DFT results

HSE06 on r²SCAN geometries gives an O atom (bonded to 1 In and 2 Ga; to 2 In and 2 Ga without the defect; 2.89 Å from the defect) at an O vacancy (charge 0; the missing O was bonded to 1 In and 2 Ga; nearest metals Ga at 1.7 Å, In at 1.8 Å, Ga at 2.4 Å, Ga at 3.4 Å and Ga at 3.4 Å) in amorphous indium gallium oxide with an atomic In:Ga ratio of 1:2 (remark: such values missed their lab check; a learned potential made the glass; it may ionize in a larger cell) a ¹⁷O QCC (C_Q) of -3.27 MHz.
r²SCAN+rVV10 gives a Cl atom (bonded to Mo) of intact adsorbed MoOCl4 on bare CoSi2(111) slab whose topmost trilayer is Si–Co–Si (at a coverage of 0.91/nm²) (remark: partly dissociated, with a bond stretched by over 18%; at best metastable, as a reacted form is lower) a bonded Cl–Mo distance of 2.30 Å and a Δz above the uppermost heavy atom of the adsorbate-free surface of 4.1 Å.